Calculated properties

HSE06 hybrid DFT run on YFBr₂, iodine dopant on a bromine site in a sheet, 1 in 18 finished: calculated largest spacing between adjacent energy levels near the Fermi level = 4.551 eV, calculated electronic gap between occupied and empty levels = 4.551 eV
DFT (PBEsol) run on Sr2Zn3Al4Si in P-4m2, neutral Zn interstitial, 30-atom cell finished: D(E) averaged from about 0.4 eV below to about 0.4 eV above EF = 0.313 states/eV per atom
DFT (PBEsol) run on BiGa₄Au₃Sr₂ in C222, No. 21, zinc dopant on a gold site (5-fold site), 1 in 9 finished: ΔE_sub = 0.76 eV
DD-RSH-CAM run on NbCl₃Br in C2/m, No. 12, neutral copper interstitial, 30-atom cell finished: calculated largest spacing between adjacent energy levels near the Fermi level = 2.061 eV, calculated electronic gap between occupied and empty levels = 2.061 eV, net magnetic moment of the simulation cell (spin only) = 1 μ_B, maximum spin magnetic moment on a single atom = 0.368 μ_B